DFT results

Calculations on the gas-phase dissociation MoCp → Mo + Cp with ωB97M-V//ωB97X-D3(BJ) (remark: not checked against measurements) yield a dissociation energy at 0 K of 2.37 eV.